| crystal | symmetry | system | functional | result |
|---|---|---|---|---|
| V4CuTe8 | F-43m, #216 | - | HSE06 | near-Fermi-level density of states (DOS, window half-width ≈ 0.4 eV) 0.225 states/eV per atom; DOS spin polarization near EF -24.87 %; largest local spin magnetic moment μ_spin 2.003 Bohr magnetons |
| MnFe2Ga3 | Cmmm, #65 | Ru_Fe center, 1 in 12 | HSE06 | near-Fermi-level density of states (DOS, window half-width ≈ 0.4 eV) 0.250 states/eV per atom; DOS spin polarization near EF -3.09 %; net μ_spin per cell 1.309 Bohr magnetons; largest local spin magnetic moment μ_spin 3.906 Bohr magnetons |
| Hf2PtSi2 | P4/mbm, #127 | Pt_Hf^× center, 40-atom cell | r2SCAN | near-Fermi-level density of states (DOS, window half-width ≈ 0.4 eV) 0.338 states/eV per atom |
| Cr3Ni | Pm-3n, #223 | - | HSE06 | near-Fermi-level density of states (DOS, window half-width ≈ 0.4 eV) 0.984 states/eV per atom |